α-cristobalite SiO2(101) with 4.9 single silanols per nm², band of the skeletal bend at CH bonded to two C and Mg (mixed with the bend of CH bonded to two C and Mg; the higher in wavenumber of 2 such; 2 modes per cell) at the reacting site after the step O-SiMe3* + MgCp2 → O-Mg(C5H5)* + Si(C5H5)Me3 (earlier: SiMe3(NMe2) binds at O-H and loses NMe2 as HNMe2), 1.6 nm² cell
functional: PBEsol
remark: not checked against measurements; the product may have lower forms
IR intensity per cell from the dynamic dipole normal to the surface: 4.1 km/mol